Simulation summary

compound	space group	case	functional	remark	result
Li3PSe3S	Cm	-	BEEF-vdW	doubtful	CBM effective mass 1.06 m₀
α-VIr	Cmmm	-1.2% uniaxial strain along [010]	r²SCAN	-	lowest zone-center optical phonon frequency (negative if imaginary) 123.6 cm-1
Fe3Pb	P63/mmc	-	EAM (force field)	-	lowest zone-center optical phonon frequency (negative if imaginary) 51.28 cm-1
triclinic CuC2NH2I	No. 2	-	DD-RSH-CAM	-	theoretical Eg 3.26 eV